Simulation summary

FeCo4 (R-3m), (0001) surface, 12.0 Å film by PBEsol+DMFT => largest lasting moment of a d shell in the paramagnet 2.282 μB, largest instantaneous moment of a d shell 2.599 μB
triclinic Ga14Se7Bi2Te12 (P1), middle one of the dopant pairs by DFT (r2SCAN) => lattice constant a 10.24 Å, lattice constant b 10.90 Å, lattice constant c 11.15 Å, shortest distance between the two Bi atoms 4.127 Å
rhombohedral Cs2K2ZnSb2 (R-3m) by SevenNet-0 (machine-learned potential) => shear modulus (Hill average) 4.57 GPa, Young's modulus (Hill average) 11.24 GPa, elastic constant C11 12.31 GPa, elastic constant C12 4.44 GPa, elastic constant C13 3.07 GPa, elastic constant C33 16.51 GPa
PtTiNb2S8 (P3m1) by r2SCAN+D3(BJ)-ATM+SOC => density of states within about 0.4 eV of the Fermi level 0.367 states/eV per atom
V2Ru3Ir3 (P-6m2), neutral V-on-Ru antisite, 24-atom cell, from the pure elements by mBEEF (remark: doubtful: it includes the strain energy of another functional's geometry) => defect formation energy -0.72 eV
tetragonal Sc2Ge (P4/nmm) by DFT (PBEsol) => bulk modulus 83 GPa
C14 TiCr2 (10-10) surface (P6_3/mmc), 8.4 Å thick by DFT (r2SCAN) => density of states within about 0.2 eV of the Fermi level 1.113 states/eV per atom
hexagonal VMo2NbSe8 (P-6m2), neutral interstitial H atom, 36-atom supercell by hybrid DFT (HSE06) => density of states within about 0.4 eV of the Fermi level 0.201 states/eV per atom, spin polarisation near the Fermi level 9.38 %, net spin moment of the cell 1.998 μB, largest spin moment on one atom 0.854 μB
BaMg2Bi2 (I4/mmm), (101) surface, 4.4 Å film by hybrid DFT (HSE06) => mean distance to the nearest neighbour 2.965 Å, distance between the film's outermost nuclei 2.639 Å, shortest distance between two atoms 2.833 Å
Mo8Cr (I4/mmm), (100) surface, 9.3 Å film by DFT (PBEsol) => density of states within about 0.2 eV of the Fermi level 0.842 states/eV per atom
hexagonal YAlSi (10-10) surface (P-62m), 6.0 Å thick by hybrid DFT (HSE06) => work function 3.00 eV
tetragonal HfTa3WC5 (I4mm) by hybrid DFT (HSE06) => density of states within about 0.2 eV of the Fermi level 0.272 states/eV per atom
orthorhombic AgHgSBr (Pmma), P-for-S substitution, 1 of 8 replaced by DFT-LDA (remark: doubtful: it includes the strain energy of another functional's geometry) => substitution energy 1.43 eV
YScAs2O8 (I-4m2), neutral H interstitial, 36-atom cell by DFT (r2SCAN) => largest shift of a host atom 0.604 Å
monoclinic La2Sc4As2S (Cm) by r2SCAN+rVV10 => density of states within about 0.4 eV of the Fermi level 0.893 states/eV per atom, energy of mixing from Sc6As2S and La6As2S in the C2/m structure 86.92 meV/atom
monoclinic CsK11Ga12H12 (C2/m), middle one of the dopant pairs by HISS (remark: doubtful) => theoretical gap between filled and empty levels 0.189 eV